{"formula": "ordered Ga0.5Al0.5P", "sg": "No. 156", "case": "neutral aluminum vacancy (site 1 of 3), calculated in a cell of 36 atoms", "xc": "PBEsol", "remark": "doubtful", "total spin moment per cell [μB]": 0.109, "max. atomic spin moment ms [μB]": 0.018}
{"formula": "Mg6ZnS7", "sg": "No. 166", "case": "neutral sulfur antisite on the magnesium site (site 3 of 3), calculated in a cell of 42 atoms", "xc": "r²SCAN+D3(BJ)", "total spin moment per cell [μB]": 2, "max. atomic spin moment ms [μB]": 0.620}
{"formula": "Al3As2Sb", "sg": "No. 44", "case": "neutral antimony vacancy, calculated in a cell of 30 atoms", "xc": "AM05", "remark": "doubtful: the moment doesn't fit the electron count, so bands are partly filled on this k-mesh", "total spin moment per cell [μB]": 0.556, "max. atomic spin moment ms [μB]": 0.135}
{"formula": "Ba3MgNb2O9", "sg": "No. 164", "case": "neutral barium vacancy (site 1 of 2), calculated in a cell of 30 atoms", "xc": "r2SCAN", "total spin moment per cell [μB]": 1.998, "max. atomic spin moment ms [μB]": 0.371}
{"formula": "HfTiS4", "sg": "P3m1", "case": "V substituting for Ti, 1 in 4", "xc": "rev-vdW-DF2", "total spin moment per cell [μB]": 1, "max. atomic spin moment ms [μB]": 0.895}
{"formula": "Mg3TeO6", "sg": "No. 148", "case": "nitrogen at the oxygen position (site 1 of 2), substituted fraction x = 1/24", "xc": "r2SCAN", "total spin moment per cell [μB]": 1, "max. atomic spin moment ms [μB]": 0.619}
{"formula": "Ruddlesden-Popper Ba2ZrO4", "sg": "I4/mmm", "case": "Sb substituting for Zr, 1 in 5", "xc": "PBEsol", "total spin moment per cell [μB]": 1, "max. atomic spin moment ms [μB]": 0.254}
{"formula": "ordered Al0.75Ga0.25P", "sg": "No. 215", "case": "neutral interstitial phosphorus, calculated in a cell of 32 atoms", "xc": "PBE", "total spin moment per cell [μB]": 0.926, "max. atomic spin moment ms [μB]": 0.133}